[r²SCAN+rVV10] LaCd(100)/CaSb₂O₆(10-11) interface: shortest film–substrate distance = 2.18 Å, interface dipole potential = -1.52 eV
[r²SCAN+rVV10 with HSE06 band edges] P63/mmc Ti2AlC(0001) on R-3c Al2O3(0001) (remark: this method failed a lab check: a barrier's change between two metals on one substrate): electron Schottky barrier = 3.49 eV, hole Schottky barrier = 4.70 eV
[r²SCAN with HSE06 band edges] amorphous HfSiO₄ with a crystalline Mo₃ZrC₄ overlayer, interfacial oxygen 4.5 nm⁻² (remark: a learned potential made the glass; doubtful): hole Schottky barrier = 4.178 eV
[r²SCAN+rVV10] HfTe₂–1L MoSi₂N₄ interface: unrelaxed W_sep = 0.271 J/m2, vertical distance between the monolayer and the surface = 3.531 Å, work function Φ of the contact = 4.846 eV, vacuum level shift on adding the 2D layer = -0.135 eV
[r²SCAN+rVV10 with HSE06 band edges] Ga₇Te₁₀(01-12) covered by AlAs(110): valence-band offset (AlAs minus Ga₇Te₁₀) = -0.65 eV, conduction-band offset (AlAs minus Ga₇Te₁₀) = -0.16 eV
[r²SCAN+rVV10 with HSE06 band edges] NaN₃(01-12) covered by HfO₂(010) [Pbca]: valence-band offset (HfO₂ minus NaN₃) = -0.79 eV, conduction-band offset (HfO₂ minus NaN₃) = -0.01 eV
[r²SCAN+rVV10] W₅Si₃(101)/HoMg(111) interface: work of separation = 3.68 J/m2, shortest film–substrate distance = 2.66 Å, V_CPD = 1.86 eV
[a dielectric-dependent hybrid+SOC] KNbO₃/BaₓCa₁₋ₓHfO₃ (x = 0.5) heterojunction, pseudomorphic on KNbO₃(001) (remark: this method failed a lab check: barrier for electrons): conduction-band offset (Ba₀.₅Ca₀.₅HfO₃ minus KNbO₃) = 2.704 eV
[r²SCAN+rVV10 with HSE06 band edges] GaSb(110) covered by KSnAs(10-10): valence-band offset (KSnAs minus GaSb) = -0.15 eV, conduction-band offset (KSnAs minus GaSb) = 0.09 eV
[r2SCAN] N in place of Si at the interface of NiSi(212) on Si(001), 0.84×10¹⁴ per cm² (remark: another sort of site lies lower; the contact is strongly strained; the reference site may not be converged; an idealized interface; this method failed its lab check): interface segregation energy E_seg with respect to bulk Si = -1.40 eV, impurity segregation energy (interface minus bulk NiSi) = -2.96 eV
[r²SCAN+rVV10 with HSE06 band edges] WTeSe on GaS: conduction-band offset (WTeSe minus GaS) = -0.373 eV
[r²SCAN with HSE06 band edges] MgB₂/Si(111) interface (remark: this method failed its lab check): electron Schottky barrier = 0.27 eV, hole Schottky barrier = 0.85 eV